Simulation summary

## Hf2Co4Ga3 (space group C2/m), (110) surface, 11.1 Å film
HSE results
remark: doubtful: it includes the strain energy of another functional's geometry
specific surface energy: 2.1 J/m2

## Fe-Co-Pt compound FeCo4Pt (space group P6/mmm, No. 191)
HSE results
D(E) averaged from about 0.2 eV below to about 0.2 eV above EF: 0.383 states/eV per atom
spin polarization near the Fermi level: -44.43 %
maximum site-projected spin moment: 3.301 μ_B

## Sc-Rh-Co-Zn compound Sc4RhCo2Zn (space group R-3m, No. 166)
r²SCAN results
cell length a: 4.540 Å
cell length c: 22.37 Å

## Mg-Ni-Al compound MgNi2Al (space group Fm-3m, No. 225), (110)-oriented surface, slab thickness = 8.3 Å
mBEEF results
D(E) averaged from about 0.2 eV below to about 0.2 eV above EF: 0.477 states/eV per atom

## titanium silver fluoride (TiAgF6) (space group P-1, No. 2), neutral Ag self-interstitial (Ag(i)), supercell of 32 atoms
r²SCAN results
maximum host-atom displacement Δr_max: 0.598 Å

## yttrium iridium phosphide (YIr2P2) (space group P4/nmm, No. 129), (100)-oriented surface, slab thickness = 8.2 Å
HISS results
theoretical energy gap: 0.0 eV

## Ir-Ni-Cu-Al compound Ir2NiCu2Al3 (space group Cmm2, No. 35), neutral Cu-site vacancy (V(Cu)), 32-atom host supercell, chemical potentials taken from the elemental phases
r2SCAN+rVV10+SOC results
remark: doubtful: it includes the strain energy of another functional's geometry
formation energy: 1.2 eV

## Sb2SSeTe, Ge atom occupying a Sb lattice site (Ge(Sb)) (site 4 of 6) in a sheet, 1/18 substitution
r²SCAN results
remark: doubtful: the cells may differ in a second way, such as a distortion that only some of them made, so their differences needn't come from the stated change
substitution energy: 0.3 eV

## zinc aluminum selenide (ZnAl2Se4) (space group I-42m, No. 121), (101)-oriented surface, slab thickness = 4.9 Å
BLYP results
ionisation energy: 5.9 eV

## Ru-Co-Ni compound RuCoNi2 (space group R-3m, No. 166), (10-10)-oriented surface, slab thickness = 4.4 Å
optPBE-vdW results
vacuum work function: 4.9 eV

## titanium vanadium molybdenum oxide (TiV2MoO10) (space group P4, No. 75), neutral O-site vacancy (v(O)) (next to 1 Mo), supercell of 28 atoms
r²SCAN results
remark: doubtful: differences from other cells or methods may come from unequal k-meshes, smearings or other settings
maximum site-projected spin moment: 0.920 μ_B

## Pt2NiPdGe2 (space group P-4m2)
GGA-PBEsol results
D(E) averaged from about 0.4 eV below to about 0.4 eV above EF: 0.248 states/eV per atom
energy relative to the composition-weighted average of PtNiGe and PtPdGe in their P4/nmm forms: 16.79 meV atom⁻¹

## Ta-Pd compound Ta3Pd2 (space group I4/mmm, No. 139)
PET-MAD-S 1.6 (machine-learned potential) results
B0: 177 GPa

## Ti-Zn-Al compound Ti5Zn2Al (space group I4/mmm, No. 139), (100)-oriented surface, slab thickness = 9.9 Å
GGA-PBEsol results
D(E) averaged from about 0.2 eV below to about 0.2 eV above EF: 1.252 states/eV per atom

## Mg6InGa5 (space group C2/m), neutral Ga vacancy (site 3 of 3), 24-atom cell, from the pure elements
LDA results
remark: doubtful: it includes the strain energy of another functional's geometry
formation energy: 0.7 eV

## lithium strontium ruthenium oxide (LiSr2RuO6) (space group I4/m, No. 87), (100)-oriented surface, slab thickness = 8.2 Å
GGA-PBEsol results
D(E) averaged from about 0.2 eV below to about 0.2 eV above EF: 0.468 states/eV per atom
spin polarization near the Fermi level: 75.86 %
maximum site-projected spin moment: 0.843 μ_B

## AuGaTe2 (space group I-42d), neutral Au vacancy, 32-atom cell, from the pure elements
r2SCAN+D3(BJ)-ATM results
formation energy: 0.0 eV

## cadmium tin selenide (Cd3SnSe4) (space group P4/mmm, No. 123), neutral Sn-site vacancy (V(Sn)), 32-atom host supercell, chemical potentials taken from the elemental phases
r²SCAN results
formation energy: 0.5 eV

## Ag2PO4 (space group I4/mmm, No. 139), neutral O-site vacancy (V(O)), 28-atom host supercell, chemical potentials taken from the elemental phases
SevenNet-l3i5 (machine-learned potential) results
formation energy: 1.8 eV

## Mg-Y-Ir-Al compound Mg3Y3Ir2Al (space group P31m, No. 157)
vdW-DF3-opt2 results
D(E) averaged from about 0.4 eV below to about 0.4 eV above EF: 0.617 states/eV per atom

## zirconium lead oxide (Zr2PbO2) (space group I4/mmm, No. 139), neutral Pb-site vacancy (V(Pb)), supercell of 25 atoms
r2SCAN+rVV10 results
D(E) averaged from about 0.4 eV below to about 0.4 eV above EF: 0.430 states/eV per atom

## cesium lead palladium chloride (Cs2PbPdCl6) (space group Fm-3m, No. 225)
GGA-PBEsol results
D(E) averaged from about 0.4 eV below to about 0.4 eV above EF: 0.343 states/eV per atom

## lithium uranium nitride (Li2UN2) (space group P-3m1, No. 164), (11-20)-oriented surface, slab thickness = 3.4 Å
PBEsol+SOC results
theoretical energy gap: 0.0 eV

## W6Ag (space group R-3), (10-10) surface, 3.4 Å film
HISS results
D(E) averaged from about 0.2 eV below to about 0.2 eV above EF: 0.673 states/eV per atom

## SnGe5Si8 (space group Cm, No. 8), neutral Ge-site vacancy (V(Ge)) (next to 1 Ge, 1 Si and 2 Sn), supercell of 42 atoms
HSE results
remark: doubtful: the moment doesn't fit the electron count, so bands are partly filled on this k-mesh
theoretical energy of the lowest unoccupied state relative to the highest occupied state: 0.000 eV
net μ_spin per cell: 0.750 μ_B
maximum site-projected spin moment: 0.250 μ_B

## tetradymite-type Sb2SeTe2, Mo atom occupying a Sb lattice site (Mo(Sb)), 1/14 substitution
HSE results
remark: doubtful: it includes the strain energy of another functional's geometry
substitution energy: -0.2 eV

## Y3Au2Ge4 (space group C2/m), (010) surface, 6.6 Å film
r²SCAN results
D(E) averaged from about 0.2 eV below to about 0.2 eV above EF: 0.564 states/eV per atom

## NbS2Br2 (space group C2/m, No. 12), free-standing 2D crystal, 1 monolayer
LDA results
ionisation energy: 5.8 eV

## ordered MgGe0.5Si0.5O3 (space group P21/c, No. 14)
r2SCAN+rVV10 results
ΔHf: -2.6 eV per atom

## Sr2GeO4 (space group P21/c, No. 14)
r²SCAN results
cell length a: 5.853 Å
b-axis lattice constant: 7.234 Å
cell length c: 11.11 Å
interaxial angle β in the conventional cell: 116.9 °

## Pd6Au5Ag (space group P2/m), (001) surface, 6.9 Å film
r²SCAN results
specific surface energy: 1.2 J/m2

## Y-Pd-Ga compound Y2PdGa (space group P4/mmm, No. 123), Si atom occupying a Ga lattice site (Si(Ga)), 1/8 substitution
HSE results
substitution energy: 0.0 eV